* In-Ga-Zn oxide (amorphous, 1:4:1 metal atomic ratio), Ga atom (bonded to 4 O; to 5 O without the defect; 2.37 Å from the defect) at an O vacancy holding one H (charge -1; as H on metal; the missing O was bonded to 3 Ga and 1 Zn; nearest metals Ga at 1.5 Å, Ga at 1.8 Å, Zn at 2.2 Å, Ga at 2.4 Å and Zn at 3.4 Å): DFT (r2SCAN) (remark: not checked against measurements; a learned potential made the glass; it may ionize in a larger cell; metals trap two of the electrons, and in HSE06 such forms are almost never as stable as charge +1; without the cell's charged background, about 0.2 eV higher per unit of positive charge; with the core hole its sign may differ) initial-state Ga 1s core-level shift (CLS) from the mean Ga binding energy in the defect-free film -0.02 eV, initial-state chemical shift of the Ga 1s XPS binding energy from the same atom's defect-free value 0.01 eV
* a-InGaZnO₄, Zn atom (with a share of the trapped electrons; neighbours O at 1.98 and 2.19 Å; H at 1.70 Å; nearest metal Ga at 2.51 Å; 1.42 Å from the defect) at an O vacancy with one H 2.1 Å away (charge -1; as H on metal; the missing O was bonded to 1 Ga and 2 Zn; the metals nearest to the vacant site are Zn at 1.4 Å, Ga at 1.6 Å, Zn at 2.8 Å, Zn at 3.4 Å and Zn at 3.6 Å): HSE06 on r²SCAN geometries (remark: such values missed their lab check; a learned potential made the glass; metals trap two of the electrons, and in HSE06 such forms are almost never as stable as charge +1; the sign means little, as η is near 1) ⁶⁷Zn NQCC (C_Q) -22.5 MHz, electric-field-gradient (EFG) asymmetry η 1
* one Zn adatom at the triangular-microfaceted B step of the Al(111) surface: transition-state theory on r²SCAN+rVV10 (remark: this method missed its lab check on barriers) terrace hopping rate per path at 25 °C 4.1e+10 s⁻¹, terrace hopping rate per path at 100 °C 8.9e+10 s⁻¹
* hydroxylated monoclinic HfO2(-111), with 2.3 terminal OH and 2.3 bridging OH per nm², band of the bend of OH bonded to two Hf (mixed with the Hf-O stretch of OH bonded to Hf; the 5th highest in wavenumber of 7 such; one mode per cell) at the reacting site before the step O-H* + O-Hf(OH)3* → (O)2Hf(OH)2* + H2O (earlier: HfCl4 binds at O-H and loses Cl as HCl, then H2O replaces the grafted group's Cl with OH, releasing HCl (three times)), 1.3 nm² cell: rev-vdW-DF2 (remark: such values missed their lab check in r2SCAN+rVV10) vibrational frequency in the harmonic approximation 678 cm⁻¹
* gaseous AlCl(SMe), name: chloro(methanethiolato)aluminium: G0W0@ωB97X-D3(BJ)//ωB97X-D3(BJ) (remark: not checked against measurements) binding energy of occupied level 13 counted down from the HOMO, degenerate levels counted once 24.2 eV, binding energy of occupied level 14 counted down from the HOMO, degenerate levels counted once 24.9 eV
* (2×1)-reconstructed Si(100) surface with each dimer atom capped by a single H, band of the skeletal bend at CH bonded to two C (mixed with the C-C stretch of CH bonded to two C; 2 modes per cell) at the reacting site after the step Si-H* + SiPh(OMe)3 → Si-SiPh(OMe)2* + MeOH, A_cell = 1.2 nm²: DFT-PBEsol (remark: not checked against measurements; the product may have lower forms; rough, from few k-points) IR intensity per cell summed over both in-plane directions 4.2 km/mol
* Si₄O₅N₂ (amorphous), reaction Si-O + HBr → Si-Br + H-O of one molecule with one Si-O bond, attack on Si bonded to 3 O and 1 N, cleaving one typical 1.61 Å bond to O that bridges 2 Si at 149°: PBE0-D3(BJ) on r²SCAN+rVV10 geometries (remark: the same calculation in r2SCAN+rVV10 missed its lab check on reaction energies; a learned potential made the glass; the attacked bond doesn't fully break) reaction energy relative to the gas-phase molecule and the pristine glass (negative = exothermic) 1.83 eV
* In-Ga-Zn oxide (amorphous, 2:1:3 metal atomic ratio), O atom (bonded to 3 In and 1 Zn; 3.43 Å from the defect) at an O vacancy (charge +2; the missing O was bonded to 1 Ga and 2 Zn; nearest metals Zn at 2.0 Å, Ga at 2.4 Å, Zn at 2.7 Å, Zn at 2.8 Å and Ga at 3.3 Å): DFT (r2SCAN) (remark: such values missed their lab check; a learned potential made the glass; includes a lasting rearrangement of the glass) ¹⁷O QCC (C_Q) 4.32 MHz, electric-field-gradient (EFG) asymmetry η 0.11